gaseous Hf(NMe2)3(O2CH)⁺, doublet, cation of: tris(dimethylamido)(formato)hafnium
functional: ωB97X-D3(BJ)
shortest Hf-N distance (center to ligand): 1.986 Å
longest Hf-N distance (center to ligand): 2.256 Å
shortest Hf-O distance (center to ligand): 2.206 Å
longest Hf-O distance (center to ligand): 2.211 Å
smallest N-Hf-N angle: 95 degrees
largest N-Hf-N angle: 116 degrees